DFT results

According to r2SCAN+rVV10, the etch step HCl(g) → Cl (on 1 Si) + H (on 1 Co and 1 Si) (HCl breaking its H-Cl bond) on adsorbate-free CoSi2 (111) facet ending in a Si–Co–Si sandwich (1.10 nm² surface cell) (remark: not checked against measurements) has an E_a from the adsorbed state of 0.19 eV, an energy of the transition state relative to the isolated reactants of -0.02 eV and an E_b,rev of 1.66 eV.

At the harmonic transition-state theory on r2SCAN+rVV10//rev-vdW-DF2 level, CCHCO(ads) → CHC(ads) + CO(ads) on Co(0001) (remark: the same calculation in rev-vdW-DF2 missed its lab check on barriers) shows a decadic logarithm of the forward rate coefficient in s⁻¹ at 200 °C of 9.3, a decadic logarithm of the forward rate coefficient in s⁻¹ at 300 °C of 10.1, a decadic logarithm of the forward rate coefficient in s⁻¹ at 400 °C of 10.7 and a log10 of the backward rate constant in site⁻¹ s⁻¹ at 300 °C and unit coverages of 0.6.